First-principles data

Calculations on Au incorporated on the Ge sublattice in pyrochlore indium germanate (1 out of 8) with GGA-PBEsol yield a total spin moment ms of the cell of 1 μ_B and a largest on-site spin moment of 0.332 μ_B.

With GGA-PBEsol, we obtain for P incorporated on the S sublattice (site 3 of 5) in a sheet of Mo3S5Te (1 out of 15) a total spin moment ms of the cell of 1 μ_B and a largest on-site spin moment of 0.205 μ_B.

Calculations on a neutral Te vacancy (site 4 of 4) in MoVTe4 (No. 164) (36-atom host supercell) with rVV10 (remark: doubtful: the moment doesn't fit the electron count, so bands are partly filled on this k-mesh) yield a total spin moment ms of the cell of 7.868 μ_B and a largest on-site spin moment of 1.022 μ_B.

With WC, we obtain for Cl incorporated on the Ge sublattice in B20 RuGe (with 25% chlorine) (remark: doubtful: a missing or small moment may come from starting with too little spin, or none) a total spin moment ms of the cell of 0.001 μ_B and a largest on-site spin moment of 0.000 μ_B.

Calculations on Nb substituting for Sn (site 1 of 3) in ZrSn3S8 (P3m1) (1 in 9) with r2SCAN+D3(BJ) (remark: doubtful) yield a total spin moment ms of the cell of 0.249 μ_B and a largest on-site spin moment of 0.113 μ_B.

Calculations on a neutral N vacancy in RhCo3N (No. 221) (40-atom host supercell) with GGA-PBEsol (remark: doubtful) yield a total spin moment ms of the cell of 46.7 μ_B.

With r2SCAN+rVV10, we obtain for Ti incorporated on the Mo sublattice (site 1 of 3) in Mo3VS3Se5 (No. 156) (1 out of 9) (remark: doubtful) a total spin moment ms of the cell of 3.434 μ_B.

With r2SCAN+D3(BJ), we obtain for Au substituting for Sc in YScO3 (Pnma) (1 in 8) a total spin moment ms of the cell of 2 μ_B and a largest on-site spin moment of 0.907 μ_B.

Calculations on a neutral Ni vacancy in beta-UNiO4 (24-atom host supercell) with TM yield a total spin moment ms of the cell of 4 μ_B and a largest on-site spin moment of 1.205 μ_B.

With r²SCAN, we obtain for Ti incorporated on the Ta sublattice in trirutile Ta2VO6 (1 out of 8) (remark: not the ground state) a total spin moment ms of the cell of 11 μ_B and a largest on-site spin moment of 2.061 μ_B.

Calculations on Au incorporated on the Rh sublattice in Rh2Pd13 (No. 2) (1 out of 4) with GGA-PBEsol (remark: doubtful) yield a total spin moment ms of the cell of 1.428 μ_B and a largest on-site spin moment of 0.137 μ_B.

With GGA-PBEsol, we obtain for Li incorporated on the Si sublattice in silicon dioxide (No. 182) (1 out of 12) a total spin moment ms of the cell of 3 μ_B and a largest on-site spin moment of 0.494 μ_B.